Calculated properties

rev-vdW-DF2 predicts that P absorbed interstitially below the stepped Rh(211) surface (1.4 P nm⁻², minimum-energy site for 2.15 Å ≤ depth ≤ 4.3 Å) (remark: a host atom moved far off its site; metastable, as a structure with a displaced host atom lies lower) has a maximum host-atom displacement of 1.49 angstrom and an E_strain(host) of 3.16 eV.

rev-vdW-DF2 predicts that the breakdown of surface-bound SiH3N(CH3)2 to adsorbed N(CH3)2 and SiH3 fragments on (010)-oriented ScSi (Sc/Si surface termination, unit cell edges c < a < b) (remark: not checked against measurements) has an energy change of the surface reaction, each species adsorbed on its own of -0.15 eV.

optB88-vdW//rev-vdW-DF2 predicts that the elementary step AlH(CH3)2I* → Al(CH3)2I* + H* on the Al/Cu-terminated θ-CuAl2(101) surface (remark: this method puts whole depositions too far uphill; a bond is so stretched that an adsorbate may be little more than its pieces; an adsorbate has partly split) has an energy change of the surface reaction, each species adsorbed on its own of 0.02 eV.

r2SCAN with semicore states predicts that an O atom (bonded to 2 In and 2 Zn at 2.02 to 2.27 Å) in amorphous 5:1:3 indium-gallium-zinc oxide (non-defective cell, melt-quench realization 6) (remark: such values missed their lab check; a learned potential made the glass) has a NQCC C_Q for ¹⁷O of 3.20 MHz.

r2SCAN + Kubo-Greenwood on PBEsol geometries gives vacancies created by randomly removing Si atoms in pentatitanium trisilicide [No. 193] (defect concentration 17% on the Si sublattice, 6.2 per 100 sites overall, FM starting configuration, frozen lattice, orientationally averaged) (remark: the host has few or slow carriers, so it may be off severalfold; some moments ended antiparallel, which may not be the lowest order; this functional tends to overestimate metals' moments; relaxed without spin) a spin-up residual resistivity (spin parallel to the initial moments) of 340 μΩ-cm and a spin-resolved residual resistivity for spin opposite to the starting magnetization of 370 μΩ-cm.

HSE06 ΔSCF on r2SCAN+rVV10 geometries predicts that a surface Al atom (bonded to 3 O, and to Cl of the adsorbate; 0.2 Å below the adsorbate-free surface's top heavy atom) beside intact adsorbed ZrCl4 on bare amorphous Al2O3 (coverage 0.90 per nm²) (remark: its lab check passed, but had no case like this; one small patch, and a learned potential made the glass; at best metastable, as a reacted form is lower) has a ΔBE(Al 2p3/2) vs. the substrate peak of 0.07 eV.

rev-vdW-DF2 gives Mo in place of one Nb atom 1.2 Å below the Si-terminated NbSi2(10-12) surface a closest molybdenum–niobium contact distance of 3.10 angstrom.

HISS predicts that a nickel dopant on a titanium site in antiferrodistortive strontium titanate (net magnetization 1 μB (q = -1), 2 μB (q = -2)) (remark: one charge is never the lowest (negative U); a lower electronic state was found; depends on the cell's size; may include a distortion of the host itself; such values missed their lab check) has a vertical optical emission energy, conduction band to defect, charge -1 before capture of 1.55 eV and an optical ionization energy (vertical) for hole detrapping from charge -1 of 2.50 eV.

DD-r2SCAN predicts that Sn on Ga's site next to a vacancy of As in zinc-blende GaAs [F-43m] (net spin 0 μB at charge +2 and 1 μB at charge +1) (remark: one charge is never the lowest (negative U); the carrier changes its orbital on the way; such barriers missed their lab check, and real ones can be far lower) has a Marcus electron-capture barrier, q = +2 of 0.04 eV, a classical barrier to hole trapping by the defect in charge state +1, from configuration-coordinate curves of 0.22 eV and a Marcus activation energy for hole capture by the defect in charge state +1 of 0.04 eV.

HSE06+D3(BJ) + transition-state theory with a kT/h prefactor gives a near-interface O dangling bond bonded to three Hf for a-HfO2 on 1L-MoS2 (1.4 Å into the amorphous HfO2 from interface 2, total charge 0, reaction: O-H + H′2 → O-H′ + HH′) (remark: one path at one site in one model; more than one step, with one saddle converged; not checked against measurements) a log10 of the zero-point-energy-corrected forward reaction frequency in Hz (s⁻¹) at 125 °C of 0.8, a log10 of the zero-point-energy-corrected forward reaction frequency in Hz (s⁻¹) at 400 °C of 6.0, a zero-point-corrected log10 of the reverse reaction rate in s⁻¹ at 125 °C of 0.8 and a zero-point-corrected log10 of the reverse reaction rate in s⁻¹ at 400 °C of 6.0.

TASK on r2SCAN+rVV10 geometries predicts that a shorted capacitor of polar (Pca21) Hf0.5Zr0.5O2 (001) between Mo(110) electrodes (8 cation planes thick, ordered alloy, bcc Mo strained to fit the film, abrupt single-domain model, polarization counted from cubic fluorite, with Sr in place of all the outermost cations and 1 O removed for each outermost cation at its top interface, polarized away from the top interface) (remark: not checked against measurements) has an out-of-plane electric field in the film (negative when opposite to the polarization) of -4.0 MV/cm.

HSE06//r2SCAN+rVV10 gives the removal of one surface atom as GeF2(g) on Ge(100)-(2×1):H,OH (one OH and one H per dimer, every OH on the same side of the row) after substituting F for 3.1 OH per nm² (lateral cell area of 1.28 nm²) (remark: not checked against measurements; an upper bound) a ΔE_removal at the most favorable site found, with any ligands drawn from the surface of 3.61 eV.

RPBE//rev-vdW-DF2 predicts that breakdown of CC(O)CO already adsorbed on iridium (100) into CCO* and CO* (remark: not checked against measurements) has an energy change of the surface reaction, each species adsorbed on its own of -1.63 eV.

RPBE ΔSCF on r2SCAN+rVV10 geometries predicts that a surface Mo atom (bonded to H and 10 Mo, and to C of the adsorbate; level with the adsorbate-free surface's top heavy atom; one of 2 alike) beside intact adsorbed (2,4-dimethylpentadienyl)(ethylcyclopentadienyl)ruthenium on bare Mo(110) surface (surface coverage 0.89 nm⁻²) (remark: its lab check passed, but had no case like this; partly dissociated, with a bond stretched by over 18%) has a Mo 3d5/2 binding energy (referenced to the Fermi level, calibrated to one measured line) of 227.76 eV and a ΔBE(Mo 3d5/2) vs. the substrate peak of -0.13 eV.

PBEsol (partly with r2SCAN force constants) + T-matrix and Boltzmann transport gives a palladium dopant on an aluminum site in wurtzite aluminum nitride [No. 186] (defects of charge -3 at 1×10²⁰ cm⁻³, no scattering by free electrons or holes, mean over crystal directions) (remark: the same calculation in r2SCAN missed its lab check on dopants that give free carriers; the defect's scattering is probably a little low; from a small supercell, whose images affect the defect strongly; rough, as an atom is too loosely held to be harmonic) a κL (300 K, boundary MFP 20 nm) of 23.4 W/m·K, a κL (300 K, boundary MFP 100 nm) of 42.8 W/m·K and a κL (300 K, boundary MFP 1000 nm) of 65.7 W/m·K.

r2SCAN+rVV10 predicts that an unsupported 8-cation-layer HfO2 (210) slab cleaved from the antipolar Pbca phase (Miller indices referred to a 10.0 × 5.2 × 5.0 Å cell, 6 H2O adsorbed per 73 Å² surface cell on each side) (remark: not checked against measurements) has a mean surface M–(μ_3-O) bond distance of 2.09 angstrom, a mean Bader charge of 3-coordinate oxygen at the surface of -1.31 e, an average metal–OH bond length of surface μ_1-OH of 2.09 angstrom, an average Bader charge on surface OH species coordinated to 1 metal atom of -0.68 e, a mean surface M–(μ_2-OH) distance of 2.16 angstrom and an average Bader charge of surface OH bonded to 2 cations of -0.69 e.

G0W0@ωB97X-D3(BJ)//ωB97X-D3(BJ) predicts that gaseous SiCl3(dmae) (name: trichloro(2-dimethylaminoethoxy)silane) (remark: not checked against measurements) has an electron binding energy of occupied level 22, numbered downward from the highest with degenerate levels taken together of 21.8 eV, an electron binding energy of occupied level 23, numbered downward from the highest with degenerate levels taken together of 23.2 eV, an electron binding energy of occupied level 24, numbered downward from the highest with degenerate levels taken together of 24.4 eV, an electron binding energy of occupied level 25, numbered downward from the highest with degenerate levels taken together of 25.1 eV, an electron binding energy of occupied level 26, numbered downward from the highest with degenerate levels taken together of 26.1 eV and an electron binding energy of occupied level 27, numbered downward from the highest with degenerate levels taken together of 28.9 eV.

HSE06 on r2SCAN+rVV10 geometries predicts that monoclinic Hf0.5Zr0.5O2 (P21/c) alloyed with Y and Ta at 6.25% and 6.25% of the metal sites, respectively (in-plane cell vectors of the polar phase's (001) plane scaled by 0% biaxial strain, own orientation of lowest energy, one special quasi-random Hf14Zr14Y2Ta2O64 cell) (remark: not checked against measurements) has a relative energy with respect to the ferroelectric Pca2_1 film of -49.2 meV per formula unit.

DFT (r2SCAN) gives a cobalt dopant on a silicon site in sinoite (disilicon dinitride oxide) (net magnetization 4 μB (q = -1), 3 μB (q = -2)) (remark: such energies were too low in their lab check) a vertical optical emission energy, conduction band to defect, charge -1 before capture of 1.76 eV, a vertical defect-to-conduction-band transition energy, initial charge -2 of 3.13 eV, a vertical luminescence energy for valence-band hole capture, initial defect charge -2 of 2.50 eV and an optical ionization energy (vertical) for hole detrapping from charge -1 of 3.87 eV.

r2SCAN+rVV10 gives a free-standing ZrO2 slab (parent phase: polar orthorhombic Pca21, orientation: (101), cation layers: 8) (polar c axis, in-plane lattice parameters relaxed, as-cut surface areas, clean surfaces, faces labeled by the as-cut polarization) (remark: not checked against measurements; the film left that phase as it relaxed, and what it became depends on the search) a cation layer 7–8 spacing (numbering from the +P face) of 1.312 angstrom.

DFT (r2SCAN) predicts that an In atom (bonded to 6 O; 3.83 Å from the defect) at interstitial H (charge -1; as a hydroxyl; nearest metals Zn at 2.1 Å, Zn at 2.4 Å, In at 2.7 Å, In at 2.8 Å and In at 2.9 Å) in amorphous In-Zn-O with In:Zn = 2:1 (remark: such values missed their lab check, which had only other elements; a learned potential made the glass; it may ionize in a larger cell; metals trap two of the electrons, and in HSE06 such forms are almost never as stable as charge +1) has a ¹¹⁵In quadrupole coupling C_Q (eQV_zz/h) of 123 MHz and a ηQ of 0.80.

PBEsol ΔSCF on r2SCAN+rVV10 geometries gives a Si atom (bonded to 4 I, and to O of the surface) of intact adsorbed SiI4 on Ru(0001) slab with an ordered (2×2) overlayer of O adatoms in threefold hcp positions (¼ monolayer) (surface coverage 0.99 nm⁻²) (remark: not checked against measurements; at best metastable, as a reacted form is lower) a Si 2p3/2 BE shift from Si with 4 bonded I neighbors in SiI4 vapor (WF of the adsorbate-free surface added) of -2.11 eV.

LAK ΔSCF on r2SCAN geometries predicts that an O atom (neighbours Zn at 1.81 Å (which has 3 O), Zn at 1.88 Å (4 O), Zn at 2.06 Å (4 O), Zn at 2.07 Å (4 O); 2.76 Å from the defect) at an O vacancy (charge +2; the missing O was bonded to 1 In and 3 Zn; nearest metals Zn at 2.4 Å, In at 2.4 Å, Zn at 2.5 Å, Zn at 2.7 Å and Zn at 2.9 Å) in amorphous In-Zn-O with In:Zn = 1:3 (remark: not checked against measurements; a learned potential made the glass; without the cell's charged background, about 0.2 eV higher per unit of positive charge) has an O 1s BE shift vs. mean O BE of the defect-free film of 0.71 eV.

HSE06 at r2SCAN's lattice gives the complex formed by a boron dopant on a gallium site and a calcium dopant on a gallium site in wurtzite gallium nitride [No. 186] (charge 0, Cs symmetry, local vibrational mode: the 2nd highest of 9) an ω_harm of 946 cm^-1.